a MgHfNiCu(110) slab (No. 216) (8.8 Å thick film) was studied in DFT-PBEsol, where its surface formation energy equals 1.68 J m⁻².
Within DFT-r2SCAN, Au<sub>2</sub>Cu<sub>3</sub>InSn<sub>6</sub> (No. 8) is found to have a unit-cell parameter a of 13.00 Å, a lattice constant b of 4.320 Å and a c of 9.297 Å.
A neutral vacancy on the silicon sublattice in Ni<sub>5</sub>Si<sub>2</sub> (No. 66) (28-atom cell, Si-rich growth conditions) was studied in DFT-r2SCAN, where its formation enthalpy equals 3.11 eV.
a CaMg<sub>5</sub>Ag<sub>2</sub>(010) slab (No. 71) (13.0 Å thick film) was studied in optB88-vdW, where its vacuum work function equals 3.34 eV.
MgYPt<sub>2</sub> (No. 225) was studied in SevenNet-l3i5 (machine-learned potential), where its K<sub>0</sub> equals 121 GPa.
Within PET-OMAD-S (machine-learned potential), a SrAgIn(10-10) slab (No. 189) (6.7 Å thick film) is found to have a surface formation energy of 0.65 J m⁻².
Within revTPSS, MoIr3O8 (R-3) is found to have a density of electronic states g(E) within roughly 0.4 eV on either side of the Fermi level of 0.369 states/eV per atom.
Mg<sub>4</sub>Ac<sub>8</sub>Ni<sub>4</sub>O<sub>23</sub>N (No. 99) was studied in DFT-HSE06, where its computed largest E<sub>g</sub> near the Fermi energy equals 1.169 eV and its maximum local spin moment equals 0.700 μ_B.
A neutral nickel interstitial in RuNi<sub>3</sub>Si<sub>8</sub> (No. 69) (24-atom host supercell, chemical potentials taken from the elemental phases) was studied in DFT-HSE06 (remark: doubtful: it includes the strain energy of another functional's geometry), where its formation enthalpy equals 0.09 eV.
Within DFT-r2SCAN, YNbAsO (No. 129) is found to have a density of electronic states g(E) within roughly 0.2 eV on either side of the Fermi level of 0.512 states/eV per atom.
Within DFT (LDA), a TiIrCoSi(110) slab (No. 216) (10.4 Å thick film) (remark: not the ground state) is found to have a density of electronic states g(E) within roughly 0.2 eV on either side of the Fermi level of 0.682 states/eV per atom, a spin polarisation in the vicinity of the Fermi level of 11.65 % and a maximum local spin moment of 1.051 μ_B.
Within DFT-r2SCAN, TaNb<sub>3</sub>Au<sub>8</sub> (No. 71) is found to have an atomic volume of 17.2 Å3/atom.
Within DFT-PBEsol, a Sr<sub>4</sub>GaBi(110) slab (No. 15) (15.1 Å thick film) (remark: doubtful: a label or description may not fit the structure that was computed) is found to have a vacuum work function of 2.58 eV.
a Ti<sub>3</sub>Ni<sub>2</sub>Si<sub>4</sub>(001) slab (No. 12) (20.4 Å thick film) was studied in DFT-r2SCAN, where its density of electronic states g(E) within roughly 0.2 eV on either side of the Fermi level equals 0.497 states/eV per atom.
Within vdW-DF2, Ta<sub>4</sub>SnC<sub>2</sub>P (No. 187) (remark: doubtful: it includes the strain energy of another functional's geometry) is found to have an E<sub>form</sub> of -0.36 eV/atom.
Within MACE-MPA-0 (machine-learned potential), the (11-20) surface of Y2BiTe (R-3m) (4.4 Å film) is found to have a surface formation energy of 0.61 J m⁻².
The (10-11) surface of AgAsO3 (R-3) (12.4 Å film) was studied in DFT-r2SCAN, where its computed band-gap energy equals 1.27 eV.
Within DFT (LDA), a gold atom occupying a palladium lattice site in MgPd<sub>2</sub>Ag (No. 123) (substituted fraction x = 1/16) (remark: doubtful: it includes the strain energy of another functional's geometry) is found to have a substitution energy E<sub>sub</sub> of -0.19 eV.
a Ti<sub>2</sub>VGe<sub>2</sub>(101) slab (No. 127) (7.7 Å thick film) was studied in DFT-r2SCAN, where its mean nearest-neighbor separation equals 2.526 Å, its film thickness t from the outermost nuclear positions equals 7.246 Å and its smallest interatomic separation equals 2.454 Å.
TaIr<sub>2</sub> (No. 141) was studied in DFT-PBEsol, where its single-crystal elastic constant C33 equals 516.9 GPa, its single-crystal elastic constant C44 equals 155.4 GPa, its Poisson's ratio (Voigt–Reuss–Hill average) equals 0.294, its longitudinal acoustic velocity (polycrystalline average) equals 5.101 km s⁻¹, its polycrystalline shear wave velocity equals 2.755 km s⁻¹ and its Debye temperature from elastic constants equals 371.0 K.
Within DFT (LDA), Mn substituting for Co in Co2Al3 (I4/mmm) (1 in 10) is found to have a density of electronic states g(E) within roughly 0.4 eV on either side of the Fermi level of 0.622 states/eV per atom, a spin polarisation in the vicinity of the Fermi level of -5.38 %, a total spin moment per cell of 3.816 μ_B and a maximum local spin moment of 0.491 μ_B.
an Y<sub>4</sub>RhNi(001) slab (No. 15) (7.6 Å thick film) was studied in DFT-PBEsol, where its vacuum work function equals 3.32 eV.
Within DFT-PBEsol, the (10-10) surface of UAu2 (P6/mmm) (16.6 Å film) (remark: not the ground state) is found to have a net magnetization of 0.93 μ_B/atom.
Within DFT-PBEsol, a neutral antimony antisite on the indium site (site 2 of 2) in InAl<sub>2</sub>Sb<sub>3</sub> (No. 6) (48-atom host supercell, chemical potentials taken from the elemental phases) is found to have a formation enthalpy of 1.39 eV.
A neutral zinc antisite on the titanium site (site 3 of 3) in Ti<sub>5</sub>Ir<sub>6</sub>Zn (No. 12) (24-atom supercell) was studied in DFT-PBEsol, where its density of electronic states g(E) within roughly 0.4 eV on either side of the Fermi level equals 0.533 states/eV per atom.
a Ca<sub>2</sub>CrNbO<sub>6</sub>(010) slab (No. 14) (5.5 Å thick film) was studied in DFT-HSE06 (remark: not the ground state), where its mean nearest-neighbor separation equals 1.948 Å, its film thickness t from the outermost nuclear positions equals 4.901 Å and its smallest interatomic separation equals 1.806 Å.
A hafnium atom occupying a copper lattice site in Cu<sub>3</sub>Sn (No. 194) (substituted fraction x = 1/18) was studied in r²SCAN+SOC (remark: doubtful), where its substitution energy E<sub>sub</sub> equals 0.35 eV.
Within DFT-HSE06, the (100) surface of AgF3 (Pnma) (8.6 Å film) is found to have an ionization energy of 9.48 eV.
Within DFT (LDA), a MgZn<sub>4</sub>Se<sub>4</sub>Te(010) slab (No. 44) (8.2 Å thick film) (remark: doubtful: it includes the strain energy of another functional's geometry) is found to have a surface formation energy of 0.55 J m⁻².
The (110) surface of MoCu5 (P4/mmm) (9.0 Å film) was studied in DFT-HSE06 (remark: doubtful: it includes the strain energy of another functional's geometry), where its surface formation energy equals 1.74 J m⁻².
Within DFT-r2SCAN, Rb<sub>3</sub>Mn<sub>2</sub>Br<sub>7</sub> (No. 139) (remark: not the ground state) is found to have a maximum local spin moment of 4.617 μ_B.
Within r²SCAN+rVV10, SnCl2 (C2/m) is found to have a unit-cell parameter a of 12.28 Å, a lattice constant b of 4.168 Å, a c of 9.515 Å, a crystallographic density D<sub>x</sub> of 3.880 g/cm^3, a mean nearest-neighbor separation of 2.734 Å and a β (conventional cell) of 91.66 deg. In the lab, SnCl2 (Pnma) shows a density of 3.951 g/cm³.